First-principles data

| Formula | System | Method | Remark | Result |
|---|---|---|---|---|
| α-cristobalite SiO2(101) with 4.9 single silanols per nm² | C atom (in C8H24GeO2SbSi2; bonded to 3 H and Si; one of 6 alike) of the adsorbed product of the step O-Ge(OMe)3* + Sb(SiMe3)3 → O-Ge(OMe)2(Sb(SiMe3)2)* + SiMe3(OMe) (earlier: Ge(OMe)4 binds at O-H and loses OMe as MeOH), coverage 0.61 per nm² | r²SCAN on r²SCAN+rVV10 geometries | the product may have lower forms; less sure, as electrons probably drifted into a level that the hole pulls down | atoms-in-molecules (AIM) charge on C with the core vacancy present and its charge counted -1.44 e; screening electrons gained by the adsorbate with the core hole (Bader count, which overstates charge transfer) 0.06 |
| bare α-Al2O3(0001) | C atom (bonded to O and S, and to O of the surface) of intact adsorbed COS, coverage 0.73 per nm² | r²SCAN on r²SCAN+rVV10 geometries | - | Bader effective charge of carbon in the ground state 1.31 e |
| 4H-silicon carbide | Ge_{Si}–C_{Si} pair, 4H, Q = 0, Si–C bonds of 1.89–1.90 Å (4 bonds) at one Si site and 1.88–1.89 Å (4 bonds) at the other | r²SCAN | - | Bader charge on a single C atom at 3.1 Å from the defect centre, the higher of 2 distinct values there -2.04 e; Bader charge on a single Si atom at 3.4 Å from the defect centre 2.75 e; Bader charge on a single C atom at 3.9 Å from the defect centre -2.75 e; mean Bader charge on 3 Si atoms at 4.0 Å from the defect centre 2.74 e; Bader charge on a single Si atom at 4.5 Å from the defect centre 2.74 e |
| aminated monoclinic HfO2(001), with 3.8 bridging NH2 and 3.8 bridging OH per nm² | C atom (in C6O6W; bonded to O and W, and to N of the surface) of reacted W(CO)6 (turned into C6H2NO6W (with NH2 from the slab, on Hf)), coverage 0.95 per nm² | r²SCAN on r²SCAN+rVV10 geometries | the surface is metastable, as it has a lower form; other products may be lower | Bader effective charge of carbon in the ground state 1.07 e |
| bare Ge(100) slab with p(2×2) dimer buckling | C atom (bonded to 3 H and Al; one of 2 alike) of intact adsorbed AlMe2Cl, adsorbed at an areal density of 0.78/nm² | r²SCAN on r²SCAN+rVV10 geometries | at best metastable, as a reacted form is lower | Bader effective charge of carbon in the ground state -0.77 e; atoms-in-molecules (AIM) charge on C with the core vacancy present and its charge counted -1.36 e; screening electrons gained by the adsorbate with the core hole (Bader count, which overstates charge transfer) 0.21; spread of the C 1s initial-state shifts across like atoms (highest minus lowest) 0.20 eV |
| CH3-terminated Si(111) (one CH3 per surface Si atom) | surface C atom (bonded to 2 H and Si, and to Ru of the adsorbate; 0.1 Å above the adsorbate-free surface's top heavy atom) beside reacted RuO4 (split into HORu (with H from the slab, on C) and 3 × O (on Si)), adsorbed at an areal density of 0.87/nm² | r²SCAN on r²SCAN+rVV10 geometries | other products may be lower | Bader effective charge of carbon in the ground state -0.95 e; atoms-in-molecules (AIM) charge on C with the core vacancy present and its charge counted -1.43 e |
| bare TiN(100) | C atom (in CH3Cl2Si; bonded to 3 H and Si) of reacted SiMeCl3 (split into CH3Cl2Si (on Ti) and Cl (on Ti)), coverage 0.86 per nm² | r²SCAN on r²SCAN+rVV10 geometries | other products may be lower; the hole is probably overscreened in this small cell; a charge-transfer final state, so the main line may lie higher | atoms-in-molecules (AIM) charge on C with the core vacancy present and its charge counted -1.38 e; screening electrons gained by the adsorbate with the core hole (Bader count, which overstates charge transfer) 0.51 |
| NH2- and NH-covered beta-phase Si3N4(10-10) (4.5 and 4.5 per nm², respectively) | C atom (in C5H7O2, which has no bond to the surface; bonded to O and 2 C; one of 2 alike) of reacted acetylacetone (enol) (split into C5H7O2 (with no bond to the surface) and H (on N)), adsorbed at an areal density of 0.76/nm² | r²SCAN on r²SCAN+rVV10 geometries | other products may be lower | Bader effective charge of carbon in the ground state 0.82 e; atoms-in-molecules (AIM) charge on C with the core vacancy present and its charge counted -0.30 e; screening electrons gained by the adsorbate with the core hole (Bader count, which overstates charge transfer) 0.13 |
| bare AlN(10-10) | C atom (bonded to H and 2 C, and to Al of the surface; one of 2 alike) of adsorbed HfCp(NMe2)3 (with a ligand detached from its metal), coverage 0.59 per nm² | r²SCAN on r²SCAN+rVV10 geometries | partly dissociated, with a bond stretched by over 18%; at best metastable, as a reacted form is lower | Bader effective charge of carbon in the ground state -0.41 e; atoms-in-molecules (AIM) charge on C with the core vacancy present and its charge counted -1.39 e; screening electrons gained by the adsorbate with the core hole (Bader count, which overstates charge transfer) 0.19 |
| pristine tungsten (110) substrate | C atom (bonded to 3 H and C; one of 3 alike) of intact adsorbed NEt3, adsorbed at an areal density of 0.88/nm² | r²SCAN on r²SCAN+rVV10 geometries | the hole is probably overscreened in this small cell; a charge-transfer final state, so the main line may lie higher | atoms-in-molecules (AIM) charge on C with the core vacancy present and its charge counted -1.10 e; screening electrons gained by the adsorbate with the core hole (Bader count, which overstates charge transfer) 0.42 |
| pristine copper (111) substrate | C atom (bonded to 3 H and N; one of 6 alike) of intact adsorbed Sb(NMe2)3, adsorbed at an areal density of 1.14/nm² | r²SCAN on r²SCAN+rVV10 geometries | - | Bader effective charge of carbon in the ground state 0.32 e; atoms-in-molecules (AIM) charge on C with the core vacancy present and its charge counted -0.77 e; screening electrons gained by the adsorbate with the core hole (Bader count, which overstates charge transfer) 0.61; spread of the C 1s initial-state shifts across like atoms (highest minus lowest) 0.23 eV |
| pristine tantalum (110) substrate | C atom (bonded to O and Mo; one of 2 alike) of intact adsorbed Mo(CO)6, adsorbed at an areal density of 0.81/nm² | r²SCAN on r²SCAN+rVV10 geometries | - | Bader effective charge of carbon in the ground state 0.88 e; atoms-in-molecules (AIM) charge on C with the core vacancy present and its charge counted 0.26 e; screening electrons gained by the adsorbate with the core hole (Bader count, which overstates charge transfer) 0.92 |